Calculated properties

- bare W(110), ordered monolayer of the carboxylic acid C12H24O2 (R-COOH → RCOO* + ½ H2, R = undecyl): BEEF-vdW on rev-vdW-DF2 geometries (remark: not checked against measurements; a small difference, which magnifies errors; at one density or more, a carboxylate has bent over, and binds through its carbon too) energy change per molecule added on taking the packing density from 3.54 to 4.04 per nm² (negative if energy is released) -3.7 eV